Calculations on Bi3O8Sb (space group P-1) with GGA-PBEsol yield a shear modulus (Hill average) of 48.62 GPa, a Young's modulus (Hill average) of 122.5 GPa, a highest zone-centre vibration of the computed cell of 696.3 cm⁻¹, an energy of mixing from BiO2 and SbO2 in the C2/c structure of -93.68 meV/atom, a Poisson's ratio (Hill average) of 0.260 and a longitudinal speed of sound in a polycrystal of 4.097 km/s.